Computed values

## SnSi4C5 in P3m1
GFN1-xTB (tight binding) results
hole mass (harmonic mean over directions): 1.138 m_e
shear modulus (Hill average): 121.5 GPa
Young's modulus (Hill average): 302.8 GPa
elastic constant C11: 398.5 GPa
elastic constant C12: 123.9 GPa

## Mn3Co3Pt2 in P4mm, +2% biaxial strain in the (001) plane
MACE-MPA-0 (machine-learned potential) results
remark: not the ground state
volume: 13.4 Å³/atom